Compound; Symmetry; System; Theory; Remark; Result
Pt in place of one Mo atom 5.0 Å below the Si-terminated tetragonal MoSi2(112) surface; -; -; BEEF-vdW on rescaled rev-vdW-DF2 geometries; the same calculation in rev-vdW-DF2 missed its lab check on pure metals; substitution energy of Pt for Mo relative to bulk Pt and bulk Mo 1.43 eV
amorphous In-Ga-Zn-O (In:Ga:Zn = 2:2:1); -; "O atom (bonded to 3 In and 1 Ga; 3.91 Å from the defect) at interstitial H (charge +1; as a hydroxyl; nearest metals Ga at 2.4 Å, In at 2.6 Å, In at 2.7 Å, In at 3.0 Å and Ga at 3.3 Å)"; HSE06 on r2SCAN geometries; "such values missed their lab check; a learned potential made the glass; includes a lasting rearrangement of the glass"; nuclear quadrupole coupling constant C_Q of ¹⁷O 2.15 MHz
bare CoSi2(111), ending in a Si-Co-Si trilayer; -; N atom (bonded to 2 H and N, and to Si of the surface) of intact adsorbed N2H4, coverage 0.91 per nm²; r2SCAN ΔSCF on r2SCAN+rVV10 geometries; its lab check passed, but had no case like this; N 1s binding energy (referenced to the Fermi level, calibrated to one measured line) 401.47 eV
non-crystalline In-Sn oxide with In and Sn in a 5:1 molar ratio; -; -; DD-PBE0; "a learned potential made the glass; not checked against measurements; larger cells give narrower gaps"; calculated band gap including tail states 2.52 eV
Zr on W's site beside O on Se's site in free-standing monolayer 2H-WSe2; -; -; DFT-HSE06; not checked against measurements; formation energy when neutral (from hcp Zr, O2 gas, bcc W and solid Se) -2.86 eV
the gas-phase reaction Se(OMe)2 → SeH(OMe) + HCHO; -; -; transition-state theory on ωB97M(2)//PBE0-D3(BJ); not checked against measurements; "lg(k∞/s⁻¹) at T = 200 °C -9.3; lg(k∞/s⁻¹) at T = 300 °C -5.4; lg(k∞/s⁻¹) at T = 400 °C -2.6"
gaseous WH4; -; name: tungsten tetrahydride; B2GP-PLYP-D3(BJ)//ωB97X-D3(BJ); the singlet is spin-contaminated, so the true gap is probably about twice this; ΔE_elec(singlet − triplet) 0.42 eV
slab of Pca2_1 HfO₂(001) in contact on both sides with the Co face of short-circuited CoSi₂(001) electrodes; -; 8 cation planes thick, fluorite-type CoSi2 strained to fit the film, abrupt single-domain model, polarization counted from cubic fluorite, planes counted from the interface that the polarization points away from; r2SCAN+rVV10; "not checked against measurements; the electrode is strained by up to 5.6%"; "average cation charge from Bader analysis in cation layer 1 2.60 e; average cation charge from Bader analysis in cation layer 2 2.66 e; average cation charge from Bader analysis in cation layer 3 2.66 e; average cation charge from Bader analysis in cation layer 4 2.66 e; average cation charge from Bader analysis in cation layer 5 2.66 e; average cation charge from Bader analysis in cation layer 6 2.66 e"
gas-phase ion-pair formation e⁻ + IrCp(thf) → Ir(thf)⁺ (rearranged) + Cp⁻ + e⁻; -; thf: tetrahydrofuran; r2SCAN-D4//ωB97X-D3(BJ); "not checked against measurements; a ground state's spin is unsure"; thermochemical onset at 0 K 6.69 eV
clean Ir(111); -; "surface Ir atom (bonded to 9 Ir, and to Cl of the adsorbate; level with the adsorbate-free surface's top heavy atom; one of 4 alike) beside the adsorbed product of the step BCl3 → BCl2* + Cl*, coverage 0.98 per nm²"; PBEsol ΔSCF on r2SCAN+rVV10 geometries; "its lab check passed, but had no case like this; the product may have lower forms"; "Ir 4f7/2 binding energy (referenced to the Fermi level, calibrated to one measured line) 60.50 eV; ΔE_B(Ir 4f7/2) relative to the substrate line -0.31 eV"
orthorhombic antipolar Hf₀.₅Zr₀.₅O₂ (space group No. 61, Pbca) containing yttrium on 12.5% of its cation sites and charge-balancing oxygen vacancies on 3.12% of its O sites; -; stress-free, one quasi-random Hf14Zr14Y4O62 cell; r2SCAN+rVV10; -; "effective coordination number of O 3.4; average bond distance of O to its bonded neighbors 2.144 angstrom"
antipolar orthorhombic (Pbca) HfO2 with Al on 12.5% of the cation sites and Nb on 12.5% of the cation sites; -; stress-free, one quasi-random Hf24Al4Nb4O64 cell; DFT (LDA); not checked against measurements; "shortest pseudocubic lattice parameter 4.887 angstrom; b_pc (a_pc ≤ b_pc ≤ c_pc) 4.956 angstrom; pseudocubic long-axis length 5.118 angstrom"
zinc-blende GaAs; F-43m; Si on Ga's site next to interstitial H, charge 0, atom: Si with 1 H at 1.53 Å and 4 As at 2.39 to 2.80 Å, part of the defect; HSE06 ΔSCF on r2SCAN geometries; "such values missed their lab check; one k-point can split like atoms by about 0.3 eV; the frozen core may make Si's shifts 10 to 20% too large"; Si 2p core-level binding energy shift relative to substitutional Si on the Ga site in charge state +1 -0.74 eV
amorphous Si₃N₄ with surface densities of 4.3 NH₂ and 4.3 NH per nm²; -; tetrakis(tert-butoxo)hafnium adsorbed, 2.33 nm² cell; rev-vdW-DF2//r2SCAN+rVV10; "not checked against measurements; one patch of a glass that a learned potential made; the slab has a lower form"; adsorption energy for molecular (undissociated) adsorption, negative if favorable -1.13 eV
diamond cubic Si; Fd-3m; N on Si's site next to interstitial H, charge 0; DFT-r2SCAN; "such values missed their lab check; one k-point can split like atoms by about 0.3 eV; the frozen core may make Si's shifts 10 to 20% too large"; "Si 2p binding-energy shift from the defect-free crystal in the initial-state approximation (average of 3 atoms 2.1 Å from the defect center) 0.87 eV; ΔE_B(Si 2p) w.r.t. perfect bulk (initial-state approx., 1 atom, 2.5 Å from defect center) -0.49 eV; Si 2p binding-energy shift from the defect-free crystal in the initial-state approximation (average of 6 atoms 3.7 Å from the defect center) 0.16 eV; Si 2p binding-energy shift from the defect-free crystal in the initial-state approximation (average of 3 atoms 3.8 Å from the defect center) -0.16 eV; Si 2p binding-energy shift from the defect-free crystal in the initial-state approximation (average of 3 atoms 4.1 Å from the defect center) -0.12 eV"
surface reaction SiClN(CH₃)₂* → SiN(CH₃)₂* + Cl* on the Si-terminated IrSi(011) surface (axes b < a < c); -; -; optB88-vdW//rev-vdW-DF2; the same calculation in rev-vdW-DF2 missed its lab check; activation energy from the adsorbed reactant 0.72 eV
bare Pt(111); -; one impact of a neutral 4 eV Xe atom, incident at 45° from the normal, on a line that passes 1.71 Å from Pt at the top and 0.47 Å from Pt at the top, slab at 0 K; r2SCAN molecular dynamics; one trajectory, not a mean; "total kinetic energy of the atoms remaining at the end of the 496 fs trajectory 0.41 eV; final potential energy gain after 496 fs 0.56 eV; energy transferred to the surrounding solid, modelled by damping, over the full 496 fs trajectory 0.36 eV"
benzene adsorbed on bare Rh(111); -; coverage 1.01 per nm², intact; rev-vdW-DF2; the same calculation in r2SCAN+rVV10 missed its lab check; energy of adsorption, negative when adsorption is favorable -2.41 eV
Si vacancy near the interface of SiO2 on Si(001) under 1.5% biaxial tension; -; 7.6 Å into the Si from interface 1, at a site bonded to 4 Si; DFT-HSE06; "one site in one model; one charge is only metastable; the defect moves or rebonds away from this site; this method missed its lab check; includes rebonding"; "vertical transition level relative to the Si valence band maximum, q = -1 → -2 1.31 eV; reorganisation energy released in charge state -2 after vertical charge transition from -1 0.37 eV; vertical transition level relative to the Si valence band maximum, q = -2 → -1 0.69 eV; reorganisation energy released in charge state -1 after vertical charge transition from -2 0.25 eV; 1D configuration coordinate offset ΔQ, charge states -1/-2 8.8 amu^½ Å"
bare W(110); -; one impact of a neutral 25 eV Ar atom, incident along the normal, on a line that passes 1.57 Å from W at the top and 1.69 Å from W at the top, slab at 0 K, at the moment of the greatest force on the projectile; DFT-r2SCAN; "not checked against measurements; one trajectory, not a mean"; E_pot relative to the resting slab plus the isolated projectile 15.64 eV
gas-phase ScCl₂I fragmenting into ScCl₂ and atomic iodine; -; -; ωB97M-V//ωB97X-D3(BJ); "not checked against measurements; unsure, as CCSD(T) disagrees"; D_0 3.51 eV
proton dissociation step [Ru(NH₃)₂(H₂O)₄]^2+ <=> [Ru(NH₃)₂(OH)(H₂O)₃]^+ + H^+ in water; -; -; ωB97M-V/C-PCM//B3LYP-D4 with no outer waters and a literature proton hydration energy; the same calculation in ωB97M-V/SMD missed its lab check; ionisation constant pKa at 25 °C 10.3
GaN; -; complex of an arsenic substitutional on nitrogen and a fluorine substitutional on nitrogen, in its lowest form at each charge; DFT-r2SCAN; not checked against measurements; "defect relaxation volume for q = 0 22.4 Å^3; slope of the defect formation energy versus biaxial strain in the (001) plane (tensile positive) for charge state 0 -345 meV/%; rate of change of the formation energy with uniaxial-stress tensile strain along [100], q = 0, lowest value over orientations -188 meV/%; dE_f/dε for uniaxial stress ∥ [100] (ε > 0 in tension, q = 0, max. over orientations) -10 meV/%"
adsorbed PH₃ on the Si-terminated (011) surface of MnP-type RhSi (axis convention b < a < c); -; -; detailed balance with unit sticking on RPBE//rev-vdW-DF2; the same calculation in rev-vdW-DF2 missed its lab check on binding energies; "log10 k_des(200 °C) in s⁻¹ 11.2; log10 k_des(300 °C) in s⁻¹ 12.0; log10 k_des(400 °C) in s⁻¹ 12.5"